Y2GaGe [Amm2] / r2SCAN / abs(CQ) for Ge 26.8 MHz / highest NQR transition frequency for Ge 4.45 MHz
FeBON [P4/nmm] / r2SCAN / abs(CQ) for N 0.064 MHz / highest NQR transition frequency for N 0.048 MHz
MnTaMoO6 [P4_2nm] / r2SCAN+U / abs(CQ) for Ta 1830 MHz / highest NQR transition frequency for Ta 357 MHz / Mo-site Vzz -3.34 ×10²¹ V/m² / molybdenum electric field gradient (EFG) asymmetry parameter 0.71 / abs(CQ) for Mo 1.78 MHz / highest NQR transition frequency for Mo 0.493 MHz
C14H12BBrN2O2 [C2/m] / r2SCAN+rVV10 / abs(CQ) for O 5.82 MHz / highest NQR transition frequency for O 1.74 MHz / N-site Vzz -8.23 ×10²¹ V/m² / nitrogen electric field gradient (EFG) asymmetry parameter 0.18 / abs(CQ) for N 4.07 MHz / highest NQR transition frequency for N 3.23 MHz
BaZn2SnGe [I4mm] / r2SCAN / abs(CQ) for Zn 5.58 MHz / highest NQR transition frequency for Zn 1.67 MHz / Sn-site Vzz 11.0 ×10²¹ V/m² / tin electric field gradient (EFG) asymmetry parameter 0.00 / Ge-site Vzz 7.45 ×10²¹ V/m² / germanium electric field gradient (EFG) asymmetry parameter 0.00
LaCu2P2 [P-3m1] / r2SCAN / abs(CQ) for Cu 6.42 MHz / highest NQR transition frequency for Cu 3.21 MHz / P-site Vzz -1.22 ×10²¹ V/m² / phosphorus electric field gradient (EFG) asymmetry parameter 0.00
Hf3Ta2Ge3 [P6_3/mcm] / r2SCAN / abs(CQ) for Ta 1251 MHz / highest NQR transition frequency for Ta 268 MHz / Ge-site Vzz 5.99 ×10²¹ V/m² / germanium electric field gradient (EFG) asymmetry parameter 0.33 / abs(CQ) for Ge 28.4 MHz / highest NQR transition frequency for Ge 4.69 MHz
Sr2Cu3GaGe4 [P-4m2] / r2SCAN / abs(CQ) for Ga 14.7 MHz / highest NQR transition frequency for Ga 7.36 MHz
Cs2LiScBi2 [Ibam] / r2SCAN+rVV10 / abs(CQ) for Li 0.073 MHz / highest NQR transition frequency for Li 0.040 MHz / Sc-site Vzz 2.24 ×10²¹ V/m² / scandium electric field gradient (EFG) asymmetry parameter 0.93 / abs(CQ) for Sc 11.9 MHz / highest NQR transition frequency for Sc 2.32 MHz
NiNb3S6 [P6_322] / r2SCAN / abs(CQ) for S 7.06 MHz / highest NQR transition frequency for S 3.64 MHz
NiGe2P3 [Imm2] / r2SCAN / abs(CQ) for Ge 12.9 MHz / highest NQR transition frequency for Ge 2.15 MHz
La2HfZrP4 [P2/m] / r2SCAN / abs(CQ) for Zr 7.72 MHz / highest NQR transition frequency for Zr 2.32 MHz
C23H15NO [P-1] / r2SCAN+rVV10 / abs(CQ) for N 5.15 MHz / highest NQR transition frequency for N 4.44 MHz
MgCuAu4Zn2 [R-3m] / r2SCAN / abs(CQ) for Zn 0.798 MHz / highest NQR transition frequency for Zn 0.239 MHz
Mg2SCl2 [P-3m1] / r2SCAN+rVV10 / abs(CQ) for S 0.244 MHz / highest NQR transition frequency for S 0.122 MHz / Cl-site Vzz -2.42 ×10²¹ V/m² / chlorine electric field gradient (EFG) asymmetry parameter 0.00 / abs(CQ) for Cl 4.78 MHz / highest NQR transition frequency for Cl 2.39 MHz
defect chalcopyrite manganese thiogallate / r2SCAN / abs(CQ) for S 16.5 MHz / highest NQR transition frequency for S 8.94 MHz